{"compound": "Sr3Mg2Zn9", "space_group": "Immm", "method": "r2SCAN", "real relative permittivity (n² − k²) at 633 nm": -12, "absorptive part ε2 of the complex permittivity for 633 nm light": 20}